With ωB97M(2)//PBE0-D3(BJ), we obtain for the gas-phase reaction HfCp(NMe2)3 → HfCpH(NMe2)2 + MeN=CH2 (remark: not checked against measurements) an enthalpy of activation at 298 K (one step) of 186.8 kJ/mol.

With transition-state theory with Eckart tunneling on PBE0-D3(BJ)//ωB97X-D3(BJ), we obtain for the gas-phase silylation AlH(CH3)2 + SiH4 → AlH(SiH3)(CH3) + CH4 (remark: not checked against measurements) a log₁₀ of the second-order rate constant (cm³ molecule⁻¹ s⁻¹) in the infinite-pressure limit at 100 °C of -27.2, a log₁₀ of the second-order rate constant (cm³ molecule⁻¹ s⁻¹) in the infinite-pressure limit at 200 °C of -24.2, a log₁₀ of the second-order rate constant (cm³ molecule⁻¹ s⁻¹) in the infinite-pressure limit at 300 °C of -22.2 and a log₁₀ of the second-order rate constant (cm³ molecule⁻¹ s⁻¹) in the infinite-pressure limit at 400 °C of -20.7.

With DFT-r2SCAN, we obtain for a Zn atom (bonded to 3 O and 1 H; to 4 O without the defect; 1.67 Å from the defect) at interstitial H (charge -1; as H on metal; nearest metals Zn at 1.7 Å, Zn at 1.7 Å, In at 2.7 Å, In at 3.0 Å and Zn at 3.0 Å) in amorphous indium zinc oxide with an atomic In:Zn ratio of 1:5 (remark: such values missed their lab check; a learned potential made the glass; usually not the lowest form at this charge) a ⁶⁷Zn quadrupolar coupling constant C_Q of 13.8 MHz and an EFG asymmetry parameter η of 0.78.

With r2SCAN-D4/SMD//B3LYP-D4, we obtain for the wet chemical oxidation of the Ge-Si bond in SiGe (cluster model Ge(SiH₃)₂(OH)-SiH₃) by HO₂⁻ in water (3 further explicit waters, etchant at 1 mol/L, multistep oxidation) (remark: this method missed its lab check; ωB97M-V's barriers for Ge and SiGe are far above those from measured etch rates) an effective activation Gibbs energy at 25 °C (maximum rise above the lowest preceding minimum, reactants included) of 21.3 kJ/mol and a common logarithm of the transition-state theory (TST) rate per bond per second in 1 molar etchant at 25 °C of 9.1.

With r2SCAN+rVV10, we obtain for one He atom in HfAl₂O₅ in the amorphous state (at one cell's bottleneck, in a ring of 4 Al, 2 Hf and 6 O atoms, centred 1.55 Å from the nearest atom of the undisturbed glass, closest contact He to O 2.06 Å) (remark: not checked against measurements; a learned potential made the glass) a bottleneck energy of the easiest permeation path through the glass, relative to the permeant in vacuum of 1.15 eV, an activation energy for diffusion, from the most stable site to the top of the easiest path through the glass of 0.77 eV and a permeation-barrier zero-point correction ΔE_ZPE of 0.06 eV.

Calculations on the In_Hf–v_O complex in monoclinic hafnium oxide (on the O site with 3 Hf neighbours at a mean 2.08 Å, net spin 0 μB at charge +1 and 1 μB at charge 0) with HISS + one-dimensional multiphonon theory with HSE06 coupling (remark: one charge is never the lowest (negative U); near or past the s-wave limit, so it only shows fast capture; such values missed their lab check badly, and real capture can be far faster) yield a σn (direct multiphonon, 300 K, q = +1) of 1e-14 cm².

With PBE0-D3(BJ)/SMD//B3LYP-D4, we obtain for the aqueous cleavage of the Si-O bond of SiF3-OAs(OH)2 (a cluster model of arsenic-doped oxide) by water (helped by H3PO4) (3 further explicit waters, etchant at 1 mol/L, associative path) (remark: this method missed its lab check) a Gibbs energy ΔG at 25 °C of the third intermediate (an adduct) referenced to infinitely separated reactants of 22.5 kJ/mol and a ΔGPC relative to isolated reactants (T = 25 °C) of 27.9 kJ/mol.

Calculations on ScNi2Si2 (I4/mmm) with RPBE yield a lattice constant a of 3.8489 Å and a lattice constant c of 9.673 Å. In the lab, ScNi2Si2 (I4/mmm) shows a = 3.806, c = 9.579 Å (tetragonal).

With r2SCAN ΔSCF on r2SCAN+rVV10 geometries, we obtain for a surface Zn atom (bonded to 4 O; 2.5 Å below the adsorbate-free surface's top heavy atom) beside the adsorbed product of the step O-AlMe2* + H2O → O-AlMe(OH)* + CH4 (earlier: AlMe3 monomer binds at O-H and loses Me as CH4) on amorphous InGaZnO₄ surface with OH at an areal density of 6.9 nm⁻² (coverage 0.86 per nm²) (remark: its lab check passed, but had no case like this; one small patch, and a learned potential made the glass; the surface is metastable, as it has a lower form; its calibration, in a metal, may not carry over; the product may have lower forms) a BE(Zn 2p3/2) relative to E_vac of the surface prior to adsorption (single-line experimental calibration) of 1025.97 eV.

Calculations on Ta segregant at the O-terminated Mo(110)/SiO₂(0001) coincidence interface (SiO₂ as α-quartz) (substituting on the most open Mo site, one solute atom per 1.19 nm², matched at 17:6 surface cells, rotated by 4.7°, SiO2 strained by -0.9% and -4.3%) with DFT-r2SCAN (remark: not checked against measurements; an idealized interface, with no sites tried inside the SiO2; the partner has distorted) yield an E_seg vs. substitutional solute in bulk Mo (E_seg < 0: segregation favored) of 0.00 eV.

With PBE0-D3(BJ)/SMD//B3LYP-D4, we obtain for the aqueous reaction H2O + Al(OH)2(OAl(OH)2(H2O))(H2O) → Al(OH)3(H2O) + Al(OH)3(H2O) (undissociated molecules at 1 mol/L in pure water, no explicit solvent) (remark: checked against only a few measurements) a free-energy change ΔG from reactants to products at 25 °C of 43.2 kJ/mol.

Calculations on Ruᵢ in wurtzite gallium nitride (net spin 1 μB at charge +1 and 0 μB at charge 0, in a metastable form at charge 0) with DD-r2SCAN (remark: one charge is never the lowest (negative U); such values missed their lab check) yield a vertical optical transition energy for electron ionization at q = 0 of 1.46 eV and a vertical emission energy for recombination of a valence band hole with the defect in charge state 0 of 2.23 eV.

Calculations on electron-impact ion-pair formation from gas-phase BiH₂ giving BiH⁺ and H⁻ with ωB97M-V//ωB97X-D3(BJ) (remark: not checked against measurements) yield a thermodynamic threshold energy at 0 K of 9.42 eV.

With r2SCAN+rVV10, we obtain for beryllium-doped ZrO₂ in the polar Pca2_1 phase, Be on 3.12% of cation sites with compensating V_O on 1.56% of O sites ((111) film at 0% biaxial strain, one quasi-random Zr31BeO63 cell) a mean Z* of Be of 1.99 e, a mean Z* of Zr of 5.36 e and a mean Z* of O of -2.67 e.

With r2SCAN+rVV10, we obtain for polar orthorhombic Hf₀.₅Zr₀.₅O₂ (space group 29) with a cation-site Ce fraction of 6.25% ((001) film at -2% biaxial strain, one quasi-random Hf15Zr15Ce2O64 cell) a calculated density of 8.388 g/cm^3 and an effective phonon frequency of the polar modes of 318 cm-1.

With r2SCAN + spin-orbit coupling, we obtain for Pt₂Al₃ (P3̄m1) (remark: not checked against measurements) a total EPC strength λ of 0.177, a transport electron-phonon coupling constant λtr along a of 0.177, a λtr,c of 0.167 and an ω_log of 20.5 meV.

Calculations on the gas-phase reaction InCl₃ + HI → InCl₂I + HCl with r2SCAN-D4//ωB97X-D3(BJ) yield a ΔHr(T = 298 K) of -30.2 kJ/mol.

Calculations on the gas-phase release of a singly charged hydrogen cation from GeH₃(SH)⁺ to form GeH₂(SH) with ωB97M-V//ωB97X-D3(BJ) (remark: not checked against measurements) yield a dissociation energy (T = 0 K) of 7.45 eV.

With DFT-HSE06, we obtain for Sr on Al's site in wurtzite AlN (P63mc) (remark: a charge may not be stable; a lower state may be missing; a further charge may be stable; not checked against measurements) a maximum stable charge state of 2 e.

Calculations on B diffusion along the Σ3 (112)[1-10] symmetric tilt grain boundary in bcc Mo with RPBE (remark: the same calculation in r2SCAN missed its lab check) yield a substitutional boron energy relative to the most stable boron state there of 1.10 eV and an energy difference between interstitial B and the most stable state of B there of 0.00 eV.

With a collision-limit estimate on r2SCAN-D4//PBE0-D3(BJ), we obtain for the gas-phase reaction Ir(thd)(CO)2 → Ir(CO)2 + thd (thd: 2,2,6,6-tetramethyl-3,5-heptanedionato) (remark: not checked against measurements; spin-orbit coupling is treated only roughly) a log10 of an upper bound on the high-pressure rate constant in s⁻¹ at 200 °C of -29.0, a log10 of an upper bound on the high-pressure rate constant in s⁻¹ at 300 °C of -20.2 and a log10 of an upper bound on the high-pressure rate constant in s⁻¹ at 400 °C of -14.1.

With ωB97M-V//r2SCAN+rVV10, we obtain for CoCp(CO)2 adsorbed on α-quartz SiO2(0001) with 9.7 geminal silanols per nm² (coverage 0.70 per nm², intact) (remark: the same calculation in r2SCAN+rVV10 missed its lab check) a ΔE_ads (negative means binding) of -0.54 eV.

Calculations on the etch step (*Si)SiCl3 → *SiCl + SiCl2(g) (SiCl2 leaving; once the site has reacted with 2 Cl2) on Si₀.₅Ge₀.₅(100) 2×1 with a single Cl bonded to each dimer atom (1.22 nm² cell) with RPBE//r2SCAN+rVV10 (remark: r2SCAN+rVV10 missed its lab check on desorption; a better way to the gas may need less; includes the strain of a crowded layer; one random arrangement of the alloy) yield a ΔE_des of the gaseous product of -0.59 eV.

With LC-ωPBE-D3(BJ)/SMD//B3LYP-D4 with no outer waters, we obtain for the aqueous conversion of [Co(C2H4NO2)2(H2O)2] (octahedral, quartet, ligand bound by 2 amine N and 2 carboxyl O) to [Co(C2H4NO2)2(H2O)3] (octahedral, quartet, ligand bound by 2 amine N and 1 carboxyl O) (balanced by liquid water; ligand, in any protonation state: glycinate) (remark: not checked against measurements) a standard Gibbs free energy change at 25 °C of 31.9 kJ/mol.

Calculations on the splitting of VBr(g) into atomic vanadium and atomic bromine with CCSD(T)//ωB97X-D3(BJ) (remark: not checked against measurements; includes a large, rough spin-orbit shift; a ground state's spin is unsure) yield a BDE(0 K) of 3.55 eV.

With DFT-r2SCAN, we obtain for an O vacancy in a stack of amorphous HfO2 between Ti3AlC(001) electrodes (3.8 Å from the electrode's outer plane at interface 1, in the amorphous HfO2, at a site bonded to 4 Hf, 7.2×10¹³ per cm²) (remark: one site in one model; the oxide holds a little charge at the Fermi level; only its sign was checked against measurements) an electron Schottky barrier shift (positive if the effective work function rises) of 0.02 eV.

Calculations on the gas-phase reaction GaEt3(thf) → GaEt3 + THF (thf: tetrahydrofuran) with ωB97M(2)//PBE0-D3(BJ) (remark: this method missed its lab check) yield a reaction enthalpy for bond cleavage at 298 K of 62.9 kJ/mol.

With scalar-relativistic r2SCAN, we obtain for a pair of neutral Sb and Ba atoms in vacuum (lowest electronic state found, the interaction energy over the bare nuclei's repulsion) (remark: not checked against measurements) a screening function at an interatomic distance of 1.4 Å of 0.00251, a screening function at an interatomic distance of 1.5 Å of 0.00189, a screening function at an interatomic distance of 1.6 Å of 0.00141, a screening function at an interatomic distance of 1.8 Å of 0.000749, a screening function at an interatomic distance of 2 Å of 0.000358 and a screening function at an interatomic distance of 2.2 Å of 0.000121.

Calculations on a pair of neutral Nb and Re atoms in vacuum (lowest electronic state found, relative to the separate atoms) with scalar-relativistic ωB97M-V (remark: not checked against measurements) yield a pair interaction energy at an interatomic distance of 0.35 Å of 10310.4 eV, a pair interaction energy at an interatomic distance of 0.4 Å of 7074.3 eV, a pair interaction energy at an interatomic distance of 0.45 Å of 4952.8 eV, a pair interaction energy at an interatomic distance of 0.5 Å of 3489.3 eV, a pair interaction energy at an interatomic distance of 0.6 Å of 1848.6 eV and a pair interaction energy at an interatomic distance of 0.7 Å of 1056.5 eV.

With r2SCAN on r2SCAN+rVV10 geometries, we obtain for a Zr atom (bonded to 4 F, and to 3 O of the surface) of intact adsorbed ZrF4 on α-Al₂O₃ (0001) (hydroxylated, bridging OH: 15.3 nm⁻²) (coverage 0.73 per nm²) a ground-state Bader charge of Zr of 2.78 e, a Zr Bader charge (core-hole state, incl. hole charge) of 2.91 e and a Bader electrons gained by the adsorbate upon core-hole creation (overestimates the charge transfer) of 0.33.

Calculations on the surface reaction CCCH₂CH(O)O* + O* ⟶ CCCHCH(O)O* + OH* on the W(110) slab with rev-vdW-DF2 yield a dTS(C-H), breaking bond of 1.48 Å, a length of the forming H-O bond in the transition state of 1.21 Å, a ν‡ (magnitude of the imaginary frequency, fixed slab) of 1306 cm-1, a net adsorbate charge at the transition state from Bader analysis of -3.49 e and a ΔZPE‡ (forward) of -0.17 eV.

With DFT-r2SCAN, we obtain for an O vacancy with added NH near the interface of amorphous SiO₂ on amorphous InGaZnO₄ (6.4 Å into the amorphous InGaZnO4 from interface 1) (remark: one site in one model; a nearby site is lower; a lower state of another sort isn't counted; a lower structure may be missing; the passivant doesn't stay bonded at the defect; includes a wider rearrangement of the stack; an unsure charge correction; not checked against measurements) a passivation energy relative to N₂ and H₂ molecular reservoirs (negative = exothermic), EF at midgap of amorphous InGaZnO₄ of 0.09 eV and a passivation reaction energy (negative if exothermic) from NH₃, releasing H₂, Fermi level at mid-gap of amorphous InGaZnO₄ of 1.08 eV.